DFT results

| Compound | Space group | Case | Functional | Remark | Surface energy [J/m2] |
|---|---|---|---|---|---|
| tetragonal ScY$_4$La$_4$ (001) | I4/mmm | 5.1 Å thick film | r2SCAN+SOC | doubtful: it includes the strain energy of another functional's geometry | 0.8 |